Computed values

Calculations on InTi4Se8 (space group R-3m) with r²SCAN+rVV10 yield a heat of formation of -1.21 eV atom⁻¹.